First-principles data

Task: estimate the optB86b-vdW result for a van der Waals heterostructure of monolayer ZrSe2 on polar monolayer Al2Se3 (α-In2Se3 structure) (1×1 on 1×1 cells, the polar layer strained to fit, the polar layer's dipole towards ZrSe2, which lies on its fourfold side) (remark: not checked against measurements; rough, as the gap is nearly or fully closed).
Answer: valence-band offset ΔEv (ZrSe2 minus polar layer) -0.402 eV, ZrSe2 VBM vs. vacuum below the polar layer -6.996 eV, conduction-band offset (CBO) of ZrSe2 with respect to the polar layer -1.713 eV and ZrSe2 CBM referenced to the vacuum level on the polar-layer side -6.598 eV